Computed values

formula, symmetry, case, functional, remark, result
MoSSe, "P-3m1, No. 164", "sheet, 1 layer", LDA, doubtful, electron affinity χ 4.57 eV
(110) L10 PdHg surface, -, 12.7 Å film, PBEsol, -, workfunction 4.57 eV
Si-II, -, "Sb_Si center, 1 in 48", r2SCAN, -, electronic DOS in a window of about ±0.4 eV centered on the Fermi energy 0.355 states/eV per atom
Ni2In3, P-3m1, "(0001) surface, 15.9 Å film", PBEsol, -, surface energy σ 1.22 J/m2